Calculated properties

Compound  Space group  Theory  Lowest zone-centre optical mode frequency [cm^-1]
CuMnO2  C2/m  r2SCAN+U  120